Computed values

SrV2O6 (strontium metavanadate) (space group C2/m) was studied in r2SCAN, where its crystal density equals 4.02 g/cm3, its E_hull (compound itself excluded from the hull) equals 33 meV atom⁻¹ and its crystal binding energy relative to isolated atoms equals 5.92 eV per atom.
Within r2SCAN+rVV10, spinel CoRh2S4 is found to have a crystal density of 5.58 g/cm3, an E_hull (compound itself excluded from the hull) of -4 meV atom⁻¹ and a crystal binding energy relative to isolated atoms of 4.75 eV per atom.
intermetallic Cs8AuTl6In5 (space group R-3c) was studied in r2SCAN+rVV10, where its crystal density equals 5.70 g/cm3, its E_hull (compound itself excluded from the hull) equals 58 meV atom⁻¹, its crystal binding energy relative to isolated atoms equals 2.10 eV per atom and its density of states at the Fermi level equals 0.46 per eV per atom.
Within r2SCAN+rVV10, intermetallic LiNbRhIn (space group F-43m) is found to have a crystal density of 8.47 g/cm3 and a crystal binding energy relative to isolated atoms of 4.66 eV per atom.
Within r2SCAN, Be4SiP4 (space group P-43m) is found to have a crystal density of 2.37 g/cm3, a crystal binding energy relative to isolated atoms of 3.96 eV per atom and a density of states at the Fermi level of 0.044 per eV per atom.
Within r2SCAN+rVV10, BiTeSe3 (space group P21/m) is found to have a crystal density of 6.12 g/cm3, an E_hull (compound itself excluded from the hull) of 127 meV atom⁻¹, a crystal binding energy relative to isolated atoms of 2.73 eV per atom and a density of states at the Fermi level of 0.30 per eV per atom.
Within r2SCAN+rVV10, K3SrHf2W2O12 (space group P-4m2) is found to have a crystal density of 7.23 g/cm3, an E_hull (compound itself excluded from the hull) of -2 meV atom⁻¹, a crystal binding energy relative to isolated atoms of 6.40 eV per atom and a density of states at the Fermi level of 0.18 per eV per atom.
GeSi (space group P63mc) was studied in r2SCAN, where its crystal density equals 3.93 g/cm3, its E_hull (compound itself excluded from the hull) equals 19 meV atom⁻¹ and its crystal binding energy relative to isolated atoms equals 4.25 eV per atom.
CsBeB3O6 (space group Pna21) was studied in r2SCAN, where its crystal density equals 3.21 g/cm3, its E_hull (compound itself excluded from the hull) equals 30 meV atom⁻¹ and its crystal binding energy relative to isolated atoms equals 6.28 eV per atom.
Within r2SCAN, MoNCl (space group Pmmn) is found to have a crystal density of 4.65 g/cm3, an E_hull (compound itself excluded from the hull) of 114 meV atom⁻¹, a crystal binding energy relative to isolated atoms of 4.62 eV per atom and a density of states at the Fermi level of 0.22 per eV per atom.
Within r2SCAN, LaTaO4 (space group C2/c) is found to have a crystal density of 7.69 g/cm3 and a crystal binding energy relative to isolated atoms of 7.39 eV per atom.
Within r2SCAN+rVV10, intermetallic HgIn (space group P4/mmm) is found to have a crystal density of 10.66 g/cm3, a crystal binding energy relative to isolated atoms of 1.68 eV per atom and a density of states at the Fermi level of 0.418 per eV per atom.
IrV3O8 (space group Imm2) was studied in r2SCAN, where its crystal density equals 6.50 g/cm3 and its crystal binding energy relative to isolated atoms equals 5.84 eV per atom.
NaCaSnCl3F2 (space group Cm) was studied in r2SCAN, where its crystal density equals 2.65 g/cm3, its E_hull (compound itself excluded from the hull) equals 151 meV atom⁻¹ and its crystal binding energy relative to isolated atoms equals 3.91 eV per atom.
Within r2SCAN, TlPb6MnFeSi6O21 (space group R-3) is found to have a crystal density of 6.61 g/cm3, an E_hull (compound itself excluded from the hull) of 47 meV atom⁻¹ and a crystal binding energy relative to isolated atoms of 5.38 eV per atom.
Within r2SCAN, Sr7LaTa6V2O24 (space group R32) is found to have a crystal density of 7.50 g/cm3, an E_hull (compound itself excluded from the hull) of 55 meV atom⁻¹, a crystal binding energy relative to isolated atoms of 6.72 eV per atom and a density of states at the Fermi level of 0.18 per eV per atom.
intermetallic NaCd9In4 (space group I4/mcm) was studied in r2SCAN, where its crystal density equals 7.00 g/cm3, its E_hull (compound itself excluded from the hull) equals 56 meV atom⁻¹, its crystal binding energy relative to isolated atoms equals 1.45 eV per atom and its density of states at the Fermi level equals 0.35 per eV per atom.
the mercury zinc tin phosphide HgZnSn2P4 (space group I-42m) was studied in r2SCAN+rVV10, where its crystal density equals 5.51 g/cm3, its E_hull (compound itself excluded from the hull) equals 31 meV atom⁻¹ and its crystal binding energy relative to isolated atoms equals 3.07 eV per atom.
Mg2W3O8 (space group P63mc) was studied in r2SCAN+U, where its crystal density equals 8.40 g/cm3 and its E_hull (compound itself excluded from the hull) equals 81 meV atom⁻¹.
Within r2SCAN, intermetallic MnAg2 (space group P4/nmm) is found to have a crystal density of 9.03 g/cm3, an E_hull (compound itself excluded from the hull) of 52 meV atom⁻¹, a crystal binding energy relative to isolated atoms of 2.95 eV per atom and a density of states at the Fermi level of 0.33 per eV per atom.
Within r2SCAN, Mn2Fe3Ni3 (space group R3m) is found to have a crystal density of 7.84 g/cm3, an E_hull (compound itself excluded from the hull) of 85 meV atom⁻¹, a crystal binding energy relative to isolated atoms of 4.39 eV per atom and a density of states at the Fermi level of 0.95 per eV per atom.
Within r2SCAN+rVV10, YBiTe (space group I4/mmm) is found to have a crystal density of 7.95 g/cm3, an E_hull (compound itself excluded from the hull) of 11 meV atom⁻¹, a crystal binding energy relative to isolated atoms of 4.32 eV per atom and a density of states at the Fermi level of 0.11 per eV per atom.
KLiTlFeF6 (space group F-43m) was studied in r2SCAN, where its crystal density equals 5.21 g/cm3, its E_hull (compound itself excluded from the hull) equals 6 meV atom⁻¹ and its crystal binding energy relative to isolated atoms equals 4.18 eV per atom.
Within r2SCAN, Co2Si3P (space group P-4m2) is found to have a crystal density of 5.21 g/cm3, an E_hull (compound itself excluded from the hull) of 64 meV atom⁻¹, a crystal binding energy relative to isolated atoms of 4.84 eV per atom and a density of states at the Fermi level of 0.25 per eV per atom.
Cs4FeSbO6 (space group Amm2) was studied in r2SCAN+U, where its crystal density equals 5.42 g/cm3 and its E_hull (compound itself excluded from the hull) equals 44 meV atom⁻¹.
Within r2SCAN, intermetallic Pt2Ag (space group P63/mmc) is found to have a crystal density of 17.48 g/cm3, an E_hull (compound itself excluded from the hull) of 35 meV atom⁻¹, a crystal binding energy relative to isolated atoms of 4.76 eV per atom and a density of states at the Fermi level of 0.86 per eV per atom.
the magnesium indium molybdenum fluoride MgInMoF6 (space group Imma) was studied in r2SCAN+U, where its crystal density equals 3.83 g/cm3 and its E_hull (compound itself excluded from the hull) equals 31 meV atom⁻¹.
the potassium cobalt oxide K3CoO4 (space group I-42m) was studied in r2SCAN+U, where its crystal density equals 2.77 g/cm3 and its E_hull (compound itself excluded from the hull) equals 111 meV atom⁻¹.
intermetallic ReIr2 (space group P63/mmc) was studied in r2SCAN+rVV10, where its crystal density equals 22.15 g/cm3, its E_hull (compound itself excluded from the hull) equals 86 meV atom⁻¹, its crystal binding energy relative to isolated atoms equals 7.90 eV per atom and its density of states at the Fermi level equals 0.78 per eV per atom.
nasonite (Ca4Pb6Si6O21Cl2) was studied in r2SCAN+rVV10, where its crystal density equals 5.68 g/cm3, its E_hull (compound itself excluded from the hull) equals -13 meV atom⁻¹ and its crystal binding energy relative to isolated atoms equals 5.71 eV per atom. Experimentally, Ca4Pb6Si6O21Cl2 (P63/m) has a density of 5.55 g/cm³ (nasonite, measured specific gravity, natural mineral).
Within r2SCAN, intermetallic Zr6Re2Os (space group Cmcm) is found to have a crystal density of 10.46 g/cm3, an E_hull (compound itself excluded from the hull) of 22 meV atom⁻¹, a crystal binding energy relative to isolated atoms of 6.60 eV per atom and a density of states at the Fermi level of 0.56 per eV per atom.
SbTeI (antimony telluroiodide) (space group C2/m) was studied in r2SCAN+D4, where its crystal density equals 5.74 g/cm3 and its E_hull (compound itself excluded from the hull) equals -24 meV atom⁻¹. In experiments on SbTeI (orthorhombic), the density is 5.96 g/cm³ (X-ray density).